Computed values

PtCuAl (space group P-3m1), Pd incorporated on the Pt sublattice (Pd_Pt), 1 in 12 | r²SCAN | lattice constant a: 4.252 Å | lattice constant c: 5.220 Å | mean distance from the doped site to its 14 nearest neighbours: 2.795 Å | change in volume per atom: -0.071 %
V2FeNiSn2 (space group I-42d), neutral vacancy on the Sn sublattice (v_Sn), 24-atom cell | r²SCAN (remark: doubtful) | net spin moment of the cell: 2.098 μB | largest spin moment on one atom: 2.795 μB
A15 Nb3Pt (space group Pm-3n), Ca substituting for Nb, 1 in 24 | MACE-MPA-0 (machine-learned potential) | substitution energy: 2.07 eV
YPtPdIn (space group P-3m1) | revTPSS | density of states within about 0.4 eV of the Fermi level: 0.526 states/eV per atom
Hf2Ni4ZnGa (space group P-3m1), (10-10) surface, 10.5 Å film | GGA-PBEsol | work function: 3.92 eV
Sr2Ag (space group C2/m), (001) facet, 15.0 Å film | r²SCAN | work function: 2.53 eV
double perovskite Sr2ScNbO6 (space group P21/c), (010) facet, 8.5 Å film | HSE06 | calculated band gap: 4.44 eV
Ag2CdGeSe3Te (space group Cm), (010) surface, 16.8 Å film | r²SCAN | surface energy: 0.34 J/m²
LuCo3B2 (space group P6/mmm), Y substituting for Lu, 1 in 6 | PET-OMat-S (machine-learned potential) | substitution energy: 0.29 eV
Co3Ni (space group Pmmn), (100) facet, 11.9 Å film | LDA | density of states within about 0.2 eV of the Fermi level: 0.932 states/eV per atom | spin polarisation near the Fermi level: -60.58 % | largest spin moment on one atom: 1.675 μB
Na2ThAs2 (space group P-3m1), neutral Th vacancy, 45-atom cell | r2SCAN+D4 | net spin moment of the cell: 3.998 μB | largest spin moment on one atom: 0.358 μB
Cs2TaClBr5 (space group I4mm), S incorporated on the Cl sublattice (S_Cl), 1 in 4 | PET-OMAD-S (machine-learned potential) | substitution energy: 0.19 eV
rhombohedral LaGaO3, Nb incorporated on the La sublattice (Nb_La), 1 in 6 | r²SCAN | lattice constant a: 5.474 Å | lattice constant c: 13.40 Å | mean distance from the doped site to its 3 nearest neighbours: 2.186 Å | change in volume per atom: -1.400 %
TiRh (space group Cmcm), (010) facet, 9.3 Å film | r²SCAN | mean distance to the nearest neighbour: 2.565 Å | distance between the film's outermost nuclei: 6.985 Å | shortest distance between two atoms: 2.504 Å
VPt3 (space group Pmmn) | r²SCAN | density of states within about 0.4 eV of the Fermi level: 0.838 states/eV per atom
MgBrAt (space group C2/m) | rVV10 (remark: without LO-TO splitting) | top optical phonon: 256 cm⁻¹
diamond cubic Sn, Mg substitutional (Mg_Sn), 1 in 32 | GGA-PBEsol | substitution energy: 0.77 eV
Zn3HgS3Se (space group Amm2) | B1WC | calculated band gap: 1.91 eV
D03 Fe3Ga, Ge incorporated on the Ga sublattice (Ge_Ga), 1 in 8 | r2SCAN+rVV10 | substitution energy: 0.18 eV
Ti3S (space group Cmcm), (110) facet, 9.4 Å film | r²SCAN | density of states within about 0.2 eV of the Fermi level: 0.748 states/eV per atom
SrAu2Ga2Sn, (11-20) film, about 9 Å thick | HSE06 | calculated band gap: 0.00 eV
PdIn (space group Pm-3m) | BEEF-vdW | density of states within about 0.4 eV of the Fermi level: 0.341 states/eV per atom
Pd4In3 (space group R-3), Sn incorporated on the In sublattice (Sn_In), 1 in 12 | HSE06 | density of states within about 0.4 eV of the Fermi level: 0.268 states/eV per atom
CdHg2S3 (space group Cmc21), (100) surface, 6.2 Å film | r²SCAN | surface energy: 0.23 J/m²
Ta5Mo2 (space group R-3m) | TM | calculated band gap: 0.00 eV
YMoN3 (space group Ama2) | GGA-PBEsol | hole mass (harmonic mean over directions): 0.829 m_e | shear modulus (Hill average): 62.14 GPa | Young's modulus (Hill average): 161.7 GPa | Poisson's ratio (Hill average): 0.301 | longitudinal speed of sound in a polycrystal: 6.449 km/s
Ga6Sn (space group P4/nbm) | WC (remark: doubtful) | density of states within about 0.4 eV of the Fermi level: 0.387 states/eV per atom
Sc3Ru2PdIn3 (space group P-62m), (10-10) facet, 6.6 Å film | HSE06 | density of states within about 0.2 eV of the Fermi level: 0.617 states/eV per atom
MgGa2Al2 (space group I4/mmm) | GGA-PBEsol (remark: without LO-TO splitting) | top optical phonon: 303 cm⁻¹
LaAlGeO5 (space group C2/c), neutral vacancy on the Ge sublattice (V_Ge), 48-atom cell, from the pure elements | MACE-MPA-0+D3(BJ) (machine-learned potential) | defect formation energy: 7.53 eV
Cu4Zn2SiGeS4Te4 (space group Amm2) | PET-MAD-S 1.6 (machine-learned potential) | bulk modulus: 65 GPa
Sc2Zr2O7 (space group C2/m), (010) facet, 8.9 Å film | GGA-PBEsol | ionization potential: 6.90 eV